DFT results

Crystal  Symmetry  System  Theory  Remark  Mean density of states in a window of roughly ±0.2 eV centred on E_F [states/eV per atom]  Energy difference ΔE with respect to the unstrained lattice [meV/atom]  Average in-plane normal stress (+ tensile, − compressive) [GPa]
NbMoSe4  P-6m2  biaxially strained by -3.6% in the (0001) plane  GFN1-xTB (tight binding)  doubtful: it relaxed to a cell whose proportions differ from the given one's by over 8%  0.798  20.95  -5.206